Q: What does LAK ΔSCF on r2SCAN geometries give for a Ti atom (bonded to 1 H at 1.78 Å and 6 N at 2.05 to 2.18 Å; bonded to the added H; 2.2 Å into the electrode from the electrode's outer plane) at interstitial H (3.2 Å into the electrode from the electrode's outer plane) in a stack of TiN(001)–amorphous HfO₂–TiN(001) junction with O added at an areal density of 5.2 nm⁻² (remark: atoms' shifts narrowly missed their lab check; one small model of the interface; the stack has a lower, rebuilt form)?
A: The ΔE_B(Ti 2p) relative to the same atom in the defect-free system is -0.06 eV.